Calculated properties

| formula | symmetry | case | method | remark | result |
|---|---|---|---|---|---|
| ordered Zr0.5Ti0.5O2 | C2 | (100) facet, d_slab = 4.9 Å | PBE | doubtful: it includes the strain energy of another functional's geometry | surface formation energy 0.7 J/m² |
| chalcopyrite Ga2PAs | I-42d | (110) surface, 5.9 Å film | PBEsol | - | surface formation energy 0.8 J/m² |
| Zr2Te2P | - | isolated sheet | PBEsol | - | work function φ 5.1 eV |
| Y2PtPdBi2 | R3m | (11-20) surface, 4.7 Å film | PBEsol | - | surface formation energy 1.1 J/m² |